DFT results

compound, theory, remark, result
amorphous Ge43Se57, r²SCAN, a learned potential made the glass, static dielectric constant ε0 16.1
"a-Si–Zr–O (30.3 at.% Si, 3 at.% Zr and 66.7 at.% O)", r²SCAN, a learned potential made the glass, static dielectric constant ε0 4.42
"a-Ta–Hf–Zr–Ti–O (22.2 at.% Ta, 3 at.% Hf, 2.4 at.% Zr, 2.1 at.% Ti and 70.4 at.% O)", r2SCAN+rVV10, a learned potential made the glass, density ρ 7.363 g/cm3; elastic modulus 91.4 GPa; mean cation coordination number 5.73; average bond length 1.988 Å; per-atom formation energy -3.15 eV per atom
a-SbSeS (atomic ratio Sb:Se:S = 23:57:20), r2SCAN+rVV10, a learned potential made the glass, density ρ 4.477 g/cm3; elastic modulus 16.0 GPa; average bond length 2.492 Å; per-atom formation energy -0.0467 eV per atom